initially bare Ge(100), with buckled dimers (p(2×2)), after adsorbing 12.5 S per nm², 1.28 nm² cell | r2SCAN+rVV10 (remark: a rebuilt layer, which a real surface needn't reach; from a provisional projection) | mean S-Ge ICOHP (added S bonded to 2 Ge): -5.89 eV | mean S-Ge bond order ICOBI (added S bonded to 2 Ge): 0.92